Simulation summary

HSE06+D3(BJ) run on vacant O site near the amorphous SiO2/monolayer MoS2 interface, 2-coordinated site (all Si) in amorphous SiO2, 1.8 Å away from interface 1 (remark: one site in one model; shallow levels aren't counted; includes a wider rearrangement of the stack) finished: energetically favored charge state with E_F at the top of the valence band of monolayer MoS2 = 2 e, stable charge state with the Fermi level at the conduction band minimum of monolayer MoS2 = 0.00 e